According to DFT (r2SCAN), rhombohedral ScHfPSe (No. 160) has an average interband dielectric loss factor ε″ over the 800–2500 nm band of 36.
At the DFT (r2SCAN) level, tetragonal ThPt2Si2 (No. 129) shows an average interband dielectric loss factor ε″ over the 800–2500 nm band of 21.
According to DFT (r2SCAN), tetragonal ZrPd5Sn (No. 123) has an average interband dielectric loss factor ε″ over the 800–2500 nm band of 25.
According to DFT (r2SCAN), orthorhombic Sc2ZnAl3 (No. 25) has an average interband dielectric loss factor ε″ over the 800–2500 nm band of 29.
According to DFT (r2SCAN), Cu5ZnIn2 (P4/mmm) has an average interband dielectric loss factor ε″ over the 800–2500 nm band of 3.5.
At the DFT (r2SCAN) level, tetragonal RuIn2 (No. 123) shows an average interband dielectric loss factor ε″ over the 800–2500 nm band of 6.4.
At the DFT (r2SCAN) level, orthorhombic Hf3Zn2Ga2 (No. 71) shows an average interband dielectric loss factor ε″ over the 800–2500 nm band of 24.
At the DFT (r2SCAN) level, orthorhombic Ca2LaRh2 (No. 71) shows an average interband dielectric loss factor ε″ over the 800–2500 nm band of 26.
According to DFT (r2SCAN), La2RhGe3 (Pmm2) has an average interband dielectric loss factor ε″ over the 800–2500 nm band of 31.
According to DFT (r2SCAN), rhombohedral Ti2PdC (No. 160) has an average interband dielectric loss factor ε″ over the 800–2500 nm band of 35.
According to DFT (r2SCAN), hexagonal YZnSn (No. 194) has an average interband dielectric loss factor ε″ over the 800–2500 nm band of 17.
According to DFT (r2SCAN), rhombohedral Sc8Ge3Se4S (No. 166) has an average interband dielectric loss factor ε″ over the 800–2500 nm band of 7.6.